Calculated properties

Q: What does SOGGA give for a thin film exposing the (100) face of Ir8Mo (film thickness ~8 Å, {110}-oriented with respect to the parent cubic axes, Pt in place of the outermost Ir)?
A: The work function is 5.2 eV.

Q: What does AM05 give for a (100)-oriented surface of Mo2V7 in C2/m (9.0 Å thick)?
A: The work function is 3.3 eV.

Q: What does r²SCAN+D4 give for the (001) surface of NaHg in Cmcm (10.3 Å film)?
A: The work function is 2.7 eV.

Q: What does optPBE-vdW give for a (11-20)-oriented surface of Ga2InRhSc4 in R-3m (9.5 Å thick)?
A: The work function is 3.7 eV.

Task: estimate the MS1 result for the (100) surface of CoPt3Ni2 in C2/m (12.9 Å film).
Answer: work function 5.0 eV

Q: What does HISS give for a (110)-oriented surface of CuNiCo in P4mm (5.2 Å thick)?
A: The work function is 4.3 eV.

Q: What does LDA give for a (110)-oriented surface of platinum in I4/mmm (21.3 Å thick)?
A: The work function is 6.0 eV.
As measured, Pt (Fm-3m) has a work function of 5.5 eV (single crystal, (110) face).

Q: What does PBEsol give for the (101) surface of CeNiSb2 in P4/nmm (11.8 Å film)?
A: The work function is 4.5 eV.

Task: estimate the PBEsol result for a (001)-oriented surface of Nb6Ti2Zr in C2/m (14.0 Å thick).
Answer: work function 4.5 eV

Q: What does HSE06 give for a (110)-oriented surface of CuPd2Hf in P4/mmm (7.1 Å thick) (remark: doubtful)?
A: The work function is 4.3 eV.

Q: What does r2SCAN give for a thin film exposing the (110) face of AuPt2Hf (≈12 Å thick, Au → Pd substitution at the outermost Au sites)?
A: The work function is 4.5 eV.

Task: estimate the LDA result for the (11-20) surface of IrCu3 in R-3m (5.2 Å film).
Answer: work function 4.9 eV

Q: What does PBEsol give for a (010)-oriented surface of GaCuAu4 in Cmmm (21.7 Å thick)?
A: The work function is 5.0 eV.

Q: What does PBEsol give for a (10-10)-oriented surface of Ag2PtMg6 in P-3m1 (4.1 Å thick) (remark: doubtful)?
A: The work function is 3.4 eV.

Task: estimate the HSE06 result for a thin film exposing the (10-10) face of Ga3RhY2 (thickness t ≈ 14 Å (ordered-cell indices), In substitution at the outermost Ga sites).
Answer: work function 3.3 eV

Q: What does r²SCAN+SOC give for a (001)-oriented surface of InPdCa4 in C2/c (11.2 Å thick)?
A: The work function is 2.9 eV.